Simulation summary

## GdHfB8 in Cmmm
r²SCAN results
density: 7.22 g/cm³
energy above competing phases: 186 meV/atom
cohesive energy: 6.47 eV/atom
states at Fermi level: 0.15 per eV per atom

## hexagonal KCdBi in P6_3/mmc
r²SCAN results
density: 5.38 g/cm³
energy above competing phases: 28 meV/atom
cohesive energy: 1.81 eV/atom
states at Fermi level: 0.022 per eV per atom

## tetragonal RbTiH4 in P4/mmm
r²SCAN results
density: 2.62 g/cm³
energy above competing phases: 223 meV/atom
cohesive energy: 2.60 eV/atom

## Cs2AuAlAs2 in Ibam
r²SCAN results
density: 5.55 g/cm³
energy above competing phases: 42 meV/atom
cohesive energy: 2.97 eV/atom

## CsK2Cu3P2 in R-3m
r²SCAN results
density: 3.92 g/cm³
cohesive energy: 3.03 eV/atom

## hexagonal Cs2NiPdCl6 in P-6m2
r²SCAN+U results
density: 4.05 g/cm³
energy above competing phases: 27 meV/atom

## Ta4Nb2Si2B in Amm2
GGA-PBE results
density: 11.55 g/cm³
energy above competing phases: 112 meV/atom
cohesive energy: 7.37 eV/atom
states at Fermi level: 0.54 per eV per atom

## tetragonal AgAc2O4 in I4/mmm
r²SCAN+rVV10 results
density: 9.27 g/cm³
cohesive energy: 5.75 eV/atom
states at Fermi level: 0.13 per eV per atom